Simulation summary

With DFT-r2SCAN, we obtain for a Zn atom (bonded to 3 O and 1 H; to 4 O without the defect; 1.75 Å from the defect) at an O vacancy holding one H (charge +1; as H on metal; the missing O was bonded to 2 Ga and 1 Zn; nearest metals Ga at 1.8 Å, Zn at 1.8 Å, Ga at 2.9 Å, Zn at 3.8 Å and Ga at 3.9 Å) in a-InGaZnO<sub>4</sub> (remark: not checked against measurements; a learned potential made the glass; without the cell's charged background, about 0.2 eV higher per unit of positive charge; with the core hole its sign may differ) an initial-state chemical shift of the Zn 1s binding energy from its mean in the defect-free film of 0.93 eV and an initial-state Zn 1s core-level binding energy shift relative to the same atom in the defect-free structure of 0.58 eV.
With r²SCAN on HSE06 geometries, we obtain for a pair made of a Ga-site vacancy and a N atom occupying an O lattice site in monoclinic Ga<sub>2</sub>O<sub>3</sub> (q = +3, S = 1/2, Ga site (4 O neighbors, d<sub>avg</sub> = 1.84 Å) and O site (3 Ga neighbors, d<sub>avg</sub> = 1.91 Å), near-Cs symmetry) an integrated spin density summed over all Ga sites of 0.03 electrons, an integrated spin density summed over all N sites of 0.47 electrons and an integrated spin density summed over all O sites of 0.51 electrons.
Calculations on one S atom replacing one Si atom at the (0001)-plane stacking fault SF(4,1) in SiC [P6<sub>3</sub>mc] (4H polytype, Zhdanov notation read towards the Si face, charge state 0) with PBEsol on rescaled r²SCAN geometries (VASP) (remark: not checked against measurements; a lower structure may be missing) yield a stacking-fault segregation energy (site closest to the fault plane, bulk k-site reference, negative if favorable) of -0.126 eV.
Calculations on the reaction Ga(CH3)2* → GaCH3* + CH3(g) (desorption of a radical) at a surface As atom at the trench's edge on otherwise clean (001) surface of GaAs in the β2(2×4) structure (lateral cell area of 2.55 nm²) with RPBE//r²SCAN+rVV10 (remark: not checked against measurements; includes a rearrangement of the surface) yield an E<sub>desorption</sub> of 2.60 eV.
With B2GP-PLYP-D3(BJ)//ωB97X-D3(BJ), we obtain for the gas-phase DEA channel Mn(CO)₅ + e⁻ → Mn(CO)₄⁻ + CO (remark: not checked against measurements) a 0 K thermochemical threshold energy of -0.78 eV.
With DFT-r2SCAN, we obtain for an O atom (bonded to 1 In, 1 Ga and 1 Zn at 1.85 to 2.06 Å) in amorphous In-Ga-Zn oxide (In:Ga:Zn = 3:1:2) (defect-free, quenched sample 3) (remark: such values missed their lab check; a learned potential made the glass) a C_Q(¹⁷O) of 5.18 MHz and an EFG asymmetry parameter η of 0.20.
With HSE06-D3//r²SCAN+rVV10, we obtain for 3-hexyne adsorbed on Si(100)-(2×1), with one H on each dimer atom (coverage 0.85 per nm², intact) (remark: not checked against measurements; at best metastable, as a reacted form is lower in r2SCAN+rVV10) an adsorbate binding energy E<sub>b</sub> (more negative = stronger binding) of -0.47 eV.
With PBEsol on r²SCAN+rVV10 geometries, we obtain for a Pca2_1 HfO<sub>2</sub> (001) slab in vacuum (8 cation layers) (bare slab, polar direction along c, face labels follow the polarization of the bulk-truncated structure) (remark: not checked against measurements) a parent-crystal ΔE vs. bulk monoclinic (P21/c) of 60.0 meV per cation.
Calculations on the ligand transfer F* + Si(CH3)4 → CH3* + SiF(CH3)3, which hands CH3 to a top Si atom (originally bonded to 3 N and 1 F) on β-Si3N4(0001) with 6.0 F and 6.0 NH per nm² (1.50 nm² cell) with ωB97M-V//r²SCAN+rVV10 with a CCSD(T) cluster correction (remark: r2SCAN+rVV10 missed its lab check on barriers; a lower path may exist) yield an energy barrier from the adsorbed state of 3.62 eV, a TS energy relative to separated reactants of 3.21 eV, a barrier for the reverse step, starting from the adsorbed products of 3.75 eV and a max_(i<j) (E<sub>j</sub> − E<sub>i</sub>) along the reaction path, including desorption of 3.62 eV.
With DFT-r2SCAN, we obtain for an O atom (neighbours Zn at 1.95 Å (which has 4 O), Zn at 1.96 Å (4 O), Zn at 2.00 Å (2 O), Zn at 2.24 Å (5 O); 3.77 Å from the defect) at an O vacancy holding one H (charge -1; as H on metal; the missing O was bonded to 4 Zn; nearest metals Zn at 1.8 Å, Zn at 1.9 Å, Zn at 2.2 Å, Zn at 2.8 Å and Zn at 3.4 Å) in amorphous In-Zn mixed oxide with a molar In-to-Zn ratio of 1:5 (remark: not checked against measurements; a learned potential made the glass; it may ionize in a larger cell; metals trap two of the electrons, and in HSE06 such forms are almost never as stable as charge +1; without the cell's charged background, about 0.2 eV higher per unit of positive charge; with the core hole its sign may differ) an initial-state chemical shift of the O 1s binding energy from its mean in the defect-free film of -0.41 eV and an initial-state O 1s core-level binding energy shift relative to the same atom in the defect-free structure of -0.62 eV.
With vdW-DF2, we obtain for TiCl<sub>4</sub> adsorbed on the clean RuAl(110) surface (molecular adsorption, coverage 1.00 nm⁻²) (remark: partly dissociated, with a bond stretched by over 18%; at best metastable, as a reacted form is lower in r2SCAN+rVV10) a shortest adsorbate–surface Ti–Ru distance of 2.22 Å.
Calculations on Mg on Si's site in Si2ON2 [Cmc21] with DFT-HSE06 (remark: this charge state isn't settled) yield a minimum Mg–O interatomic distance in charge state +4 of 1.88 Å, an off-center displacement of Mg (charge state +4) of 3.07 Å, a minimum Mg–O interatomic distance in charge state +2 of 1.88 Å, an off-center displacement of Mg (charge state +2) of 3.18 Å, a minimum Mg–O interatomic distance in charge state 0 of 1.79 Å and an off-center displacement of Mg (charge state 0) of 0.28 Å.
Calculations on the initial uptake of tricarbonyl(2,3-dimethylbutadiene)ruthenium after the inhibitor acetylacetone (enol) (100 Pa; a layer with a one-molecule gap in each cell wherever it stays) on bare TiN(100) versus amorphous Si3N4 with 4.3 NH2 and 4.3 NH per nm² (precursor at 10 Pa) with transition-state theory on r²SCAN+rVV10 (no better than guessing on published processes) (remark: this method missed its lab check on sticking probabilities; first steps on ideal surfaces, not a film's selectivity; one patch of a glass that a learned potential made; the limits are for a further step that takes 1 s or no time; the slab has a lower form; this approach missed its lab check on selectivity; uptake on TiN(100) may be too low) yield a log₁₀ of uptake rate on TiN(100) over Si<sub>3</sub>N<sub>4</sub> (lower limit, 150 °C) of 0.1, a log₁₀ of uptake rate on TiN(100) over Si<sub>3</sub>N<sub>4</sub> (lower limit, 250 °C) of -3.0, a log₁₀ of uptake rate on TiN(100) over Si<sub>3</sub>N<sub>4</sub> (lower limit, 350 °C) of -5.0, a log10(r_TiN(100)/r_Si<sub>3</sub>N<sub>4</sub>) upper bound (150 °C) of 2.6, a log10(r_TiN(100)/r_Si<sub>3</sub>N<sub>4</sub>) upper bound (250 °C) of 1.6 and a log10(r_TiN(100)/r_Si<sub>3</sub>N<sub>4</sub>) upper bound (350 °C) of 1.0.
Calculations on an O atom (bonded to 2 Ga and 2 Zn; 2.96 Å from the defect) at an O vacancy (charge +2; the missing O was bonded to 2 Ga and 2 Zn; nearest metals Ga at 2.1 Å, Zn at 2.4 Å, Zn at 2.8 Å, Ga at 3.0 Å and Zn at 3.4 Å) in amorphous Ga-Zn mixed oxide with a molar Ga-to-Zn ratio of 1:2 with HSE06 on r²SCAN geometries (remark: such values missed their lab check; a learned potential made the glass; includes a lasting rearrangement of the glass) yield a C_Q(¹⁷O) of -3.26 MHz.
Calculations on rearranged CHI<sub>3</sub>⁺ → CI<sub>3</sub> + H⁺ (gas phase) with ωB97M-V//ωB97X-D3(BJ) (remark: not checked against measurements) yield a D(0 K) of 8.27 eV.
Calculations on the gas-phase reaction TeMe(SMe) → TeMe + SMe with a collision-limit estimate on ωB97M-V//PBE0-D3(BJ) (remark: not checked against measurements; spin-orbit coupling is treated only roughly) yield an upper bound on log10(k∞/s⁻¹) at 200 °C of -5.0, an upper bound on log10(k∞/s⁻¹) at 300 °C of -1.1 and an upper bound on log10(k∞/s⁻¹) at 400 °C of 1.6.